According to LDA, FeHf2NbO8 (space group #35) has a cell volume per atom of 11.4 Å3/atom. At the PBEsol level, LuYAl2O6 (space group #123) (at 1.5 gigapascals) shows a volume change of -0.677 %. According to rev-vdW-DF2, Pd3P2S8 (space group P-3m1) has a mh* (harmonic average over directions) of 1.250 mₑ. At the PBE level, ordered Sb2Al0.5Ga0.5N3 (space group #8) (remark: doubtful) shows a mh* (harmonic average over directions) of 1.755 mₑ. According to r2SCAN, zinc-blende InSb (space group F-43m) has a ΔE (vs. P4/mmm phase) of -392.7 meV per atom. At the TPSS level, CdTi4P4S (space group #139) (at 4 gigapascals) shows a DOS near EF (about ±0.2 eV) of 0.635 states/eV per atom. According to Tersoff (force field), α-quartz silicon(IV) oxide (space group #152) (+0.75% (0001) biaxial strain) has a frequency of the lowest Γ-point optical mode (negative values denote imaginary frequencies) of 139.9 cm⁻¹. According to SevenNet-0 (machine-learned potential), RbLi2CuS2 (space group P-6m2) has a cell volume per atom of 21.2 Å3/atom. At the revPBE level, WMo3O8 (space group Cmmm) shows a DOS near EF (about ±0.4 eV) of 0.325 states/eV per atom. At the SCAN level, KScZr2O6 (space group #38) shows a formation enthalpy of -3.39 eV atom⁻¹. According to PBEsol, Mg3Ti2O7 (space group Cmc21) has a lattice parameter along the a axis of 17.72 Å, a b lattice parameter of 5.124 Å, a unit-cell parameter c of 5.310 Å, a mass per unit volume of 3.866 g/cc, an average distance from each atom to its closest neighbor of 1.934 Å and a d_min(Ti–first shell) of 1.895 Å. At the WC level, Cd2AsCl (space group R3m) shows a formation enthalpy of -0.33 eV atom⁻¹.